Computed values

According to PET-OMat-S (machine-learned potential), a substitutional indium impurity at the germanium site (site 3 of 3) in Ca₂NbPt₃Ge₄ [C222] (substitution level 1/12) has a ΔE_sub of 1.3 eV.
According to GGA-PBEsol, a substitutional iron impurity at the cobalt site in Ta₄RhCo [P4/mcc] (substitution level 1/4) has a ΔE_sub of 0.3 eV.